First-principles data

Ta2Ti3Mn (R-3m, #166) | r²SCAN+rVV10 | density of states N(E) averaged over approximately EF ± 0.2 eV 0.821 states/eV per atom